With r2SCAN, we obtain for FePdPt₂ [No. 123] (-1.5% strain applied along the [110] axis) (remark: without LO-TO splitting) a maximum zone-center phonon frequency (no LO-TO splitting) of 215 cm^-1. With HSE06, we obtain for HfIn₂MgO₆ [No. 146] (-1.5% strain applied along the [112̄0] axis) a lowest optical phonon frequency at Γ (imaginary shown as negative) of 124.5 cm^-1.